Calculated properties

HSE06 without dispersion (on r²SCAN+rVV10's structures) run on Pb2TeI2 (space group R-3m), scheme: MBD-FI, parts: layers finished: HSE06 exfoliation energy without dispersion correction = -0.9 meV/Å²
the tool for HSE06 with many-body dispersion run on 3R-niobium disulphide, scheme: MBD-FI, parts: layers finished: HSE06 exfoliation energy without dispersion correction = -3.3 meV/Å²
the tool for HSE06 with many-body dispersion run on β-As2Te3 (space group R-3m), scheme: MBD, parts: layers finished: HSE06 exfoliation energy without dispersion correction = -0.1 meV/Å²